crystal	space group	theory	remark	E_form [eV atom⁻¹]
K4BeAs2	R-3m	SCAN	doubtful: it includes the strain energy of another functional's geometry	-0.54
TaVN2	Pmm2	PET-OMat-S (machine-learned potential)	-	-1.17
Cs3RbPd2C4	Cm	DFT (PBEsol)	-	0.05
AsB3N4	P-43m	PET-OMat-S (machine-learned potential)	-	0.04